{"formula": "a-InGaO (In:Ga = 3:1)", "case": "O atom (bonded to 3 In at 2.04 Å), melt-quench model no. 1, without defects", "xc": "HSE06 on r²SCAN geometries", "remark": "such values missed their lab check; a learned potential made the glass", "¹⁷O quadrupole coupling C_Q (eQV_zz/h) [MHz]": 5.01}
{"formula": "self-trapped holes (a peroxide at charge +2) in amorphous In-Ga-Zn oxide (In:Ga:Zn = 5:1:3)", "case": "on atoms within a few Å of an O site at the top of the valence band, originally bonded to Zn at 2.00 Å, In at 2.09 Å, In at 2.14 Å, Fermi level at the conduction band minimum, against the perfect film", "xc": "DD-PBE0", "remark": "a learned potential made the glass; not checked against measurements, and a related check on crystals missed; a single hole may be bound too weakly; one site in one model", "charged-state formation energy (q = +1) [eV]": 1.88}
{"formula": "the gas-phase dissociative ionization e⁻ + TaCl5 → TaCl4⁺ + Cl + 2 e⁻", "xc": "CCSD(T)//ωB97X-D3(BJ)", "remark": "not checked against measurements", "0 K thermochemical threshold energy [eV]": 10.74}
{"formula": "a-InGaZnO4 (low density, 4.75 g/cc)", "case": "O atom (bonded to 1 In, 1 Ga and 1 Zn at 1.82 to 2.20 Å), melt-quench model no. 6, without defects", "xc": "HSE06 on r²SCAN geometries", "remark": "such values missed their lab check; a learned potential made the glass", "¹⁷O quadrupole coupling C_Q (eQV_zz/h) [MHz]": 6.00}